Computed values

Formula  Space group  Case  Functional  Remark  Result
YLu2AlLa12O4  Pmm2, no. 25  -  r²SCAN+D3(BJ)  -  density of states N(E) averaged over approximately E_F ± 0.4 eV 0.883 states/eV per atom; energy relative to the composition-weighted average of YLuLa6O2 and LuAlLa6O2 in their Pmma forms 10.19 meV atom⁻¹
AgNi5Te8  I-4m2, no. 119  neutral Ag on the Te site (AgTe) (next to 4 Ni), 28-atom cell  r2SCAN  -  density of states N(E) averaged over approximately E_F ± 0.4 eV 0.559 states/eV per atom
Ca2AgGa6Sn  C222, no. 21  -  r2SCAN  -  density of states N(E) averaged over approximately E_F ± 0.4 eV 0.222 states/eV per atom
TiVPt3Si5  P3m1  Ag substituting for Pt (site 3 of 3), 1 in 9  PBEsol  -  density of states N(E) averaged over approximately E_F ± 0.4 eV 0.632 states/eV per atom; DOS spin polarization near E_F 2.99 %; maximum site-projected spin moment 0.145 Bohr magnetons
La5Zn2Sn  I4/mcm  neutral Sn-on-Zn antisite, 32-atom cell  MS-PBEl  -  density of states N(E) averaged over approximately E_F ± 0.4 eV 1.141 states/eV per atom
Sc3Rh2In4  P-6, no. 174  In-site Cd (CdIn) (12-fold site), 1 in 12  optB86b-vdW  -  density of states N(E) averaged over approximately E_F ± 0.4 eV 0.577 states/eV per atom
Magnéli phase Ti6O11  -  O-site Cl (ClO) (site 3 of 11), 1 in 22  PBEsol  -  density of states N(E) averaged over approximately E_F ± 0.4 eV 0.556 states/eV per atom; DOS spin polarization near E_F 17.85 %; total spin magnetic moment of the cell 2.327 Bohr magnetons; maximum site-projected spin moment 0.312 Bohr magnetons
CaNi3Si2  P6/mmm  Sr substituting for Ca, 1 in 6  PBEsol  -  density of states N(E) averaged over approximately E_F ± 0.4 eV 0.554 states/eV per atom
NbIr2Cu  I4/mmm  -  r2SCAN  -  density of states N(E) averaged over approximately E_F ± 0.4 eV 0.559 states/eV per atom; G_Hill 109.6 GPa; modulus of elasticity (Hill average) 290.0 GPa; second-order elastic constant C11 366.9 GPa; second-order elastic constant C12 200.8 GPa; second-order elastic constant C13 241.3 GPa
Ca2Rh3As  R-3m, no. 166  neutral B interstitial defect (B_{i}), 24-atom cell  SG4  -  density of states N(E) averaged over approximately E_F ± 0.4 eV 0.519 states/eV per atom
Y8CuTe4Se3  R-3m, no. 166  Se-site P (PSe), 1 in 6  r2SCAN  -  density of states N(E) averaged over approximately E_F ± 0.4 eV 0.451 states/eV per atom
Au4InBiSb2  I4/mmm, no. 139  Bi-site Ag (AgBi), 1 in 4  r²SCAN+SOC  -  density of states N(E) averaged over approximately E_F ± 0.4 eV 0.458 states/eV per atom
TiPt8  I4/mmm, no. 139  Pt-site Au (AuPt) (next to 11 Pt and 1 Ti), 6.25% Au  r²SCAN+SOC  -  density of states N(E) averaged over approximately E_F ± 0.4 eV 0.790 states/eV per atom
Ba3CaGa3  P63/mmc  -  rev-vdW-DF2  -  density of states N(E) averaged over approximately E_F ± 0.4 eV 0.609 states/eV per atom
Sr2Au4AlSn3  P-4m2, no. 115  -  optB88-vdW  -  density of states N(E) averaged over approximately E_F ± 0.4 eV 0.413 states/eV per atom
MgTaNi2  P4/mmm  -  LDA  -  density of states N(E) averaged over approximately E_F ± 0.4 eV 0.713 states/eV per atom
Nb2C  P-3m1, no. 164  Nb-site Hf (HfNb), 1 in 18  PBEsol  -  density of states N(E) averaged over approximately E_F ± 0.4 eV 0.531 states/eV per atom
HfTaVC2  R3m, no. 160  neutral Ta on the Hf site (Ta_{Hf}), 35-atom cell  PBEsol  -  density of states N(E) averaged over approximately E_F ± 0.4 eV 0.387 states/eV per atom
Ti2Au3  I4/mmm  -  PBEsol  -  density of states N(E) averaged over approximately E_F ± 0.4 eV 1.004 states/eV per atom; DOS spin polarization near E_F 7.09 %; maximum site-projected spin moment 0.254 Bohr magnetons
La3Y3ScSe8  R-3m, no. 166  neutral Y on the La site (YLa), 30-atom cell  AM05  -  density of states N(E) averaged over approximately E_F ± 0.4 eV 0.520 states/eV per atom
Sn2Ge3C  Cm  Al substituting for Ge (next to 1 Ge and 3 Sn), 1 in 18  HSE06  -  density of states N(E) averaged over approximately E_F ± 0.4 eV 0.065 states/eV per atom
1T-PtTe2  -  Pt-site Ca (CaPt), 1 in 18  LDA  -  density of states N(E) averaged over approximately E_F ± 0.4 eV 0.392 states/eV per atom
Zr3Co8In  P3m1, no. 156  Zr-site Hf (HfZr) (next to 12 Co and 4 Zr), 16.7% Hf  PBEsol  -  density of states N(E) averaged over approximately E_F ± 0.4 eV 1.256 states/eV per atom; DOS spin polarization near E_F -24.39 %; total spin magnetic moment of the cell 9.162 Bohr magnetons; maximum site-projected spin moment 0.803 Bohr magnetons
YPt2Ge  P63/mmc, no. 194  Pt-site Ni (NiPt), 1 in 16  HSEsol  -  density of states N(E) averaged over approximately E_F ± 0.4 eV 0.284 states/eV per atom
Hf5Si3  P63/mcm, no. 193  Si-site Fe (FeSi), 8.33% Fe  PBEsol  -  density of states N(E) averaged over approximately E_F ± 0.4 eV 0.601 states/eV per atom; DOS spin polarization near E_F -0.58 %; total spin magnetic moment of the cell 0.621 Bohr magnetons; maximum site-projected spin moment 0.624 Bohr magnetons
Pt5Zn  P4/mmm, no. 123  Pt-site Ga (GaPt) (site 2 of 3), 1 in 20  r²SCAN+SOC  -  density of states N(E) averaged over approximately E_F ± 0.4 eV 0.860 states/eV per atom
MoP  P3m1  Na substituting for Mo, 1 in 18  LDA  -  density of states N(E) averaged over approximately E_F ± 0.4 eV 0.399 states/eV per atom
Pt6Al5In3Si  R3, no. 146  -  MS-B86bl  -  density of states N(E) averaged over approximately E_F ± 0.4 eV 0.188 states/eV per atom; energy relative to the composition-weighted average of Pt6In8Si and Pt6Al8Si in their R-3 forms 44.72 meV atom⁻¹
TaSnPtS6  P1, no. 1  Ta-site vanadium, 1 in 4  r²SCAN+rVV10  doubtful: the cells may differ in a second way, such as a distortion that only some of them made, so their differences needn't come from the stated change  density of states N(E) averaged over approximately E_F ± 0.4 eV 0.186 states/eV per atom
Sn4Cd2Te5S  Cmmm, no. 65  -  optB86b-vdW  -  density of states N(E) averaged over approximately E_F ± 0.4 eV 0.204 states/eV per atom
GaAl3N2As2  P3m1, no. 156  neutral vacancy on the N sublattice (VN) (next to 4 Al), 32-atom cell  mBEEF  -  density of states N(E) averaged over approximately E_F ± 0.4 eV 0.165 states/eV per atom
NbFeSe2  P21/c, no. 14  -  r2SCAN  -  density of states N(E) averaged over approximately E_F ± 0.4 eV 0.359 states/eV per atom; DOS spin polarization near E_F -17.92 %; maximum site-projected spin moment 2.570 Bohr magnetons